DFT results

Crystal	Space group	Functional	Result
Sc4MgCo	No. 216	r2SCAN	volume 21.3 Å³/atom
InSnF3	No. 63	r2SCAN+rVV10	electrons per atom (filled shells, Sn 5p) 1.1; band centre from the valence band top (filled shells, Sn 5p) -3.85 eV; electrons per atom (filled shells, F 2p) 5.6; band centre from the valence band top (filled shells, F 2p) -4.74 eV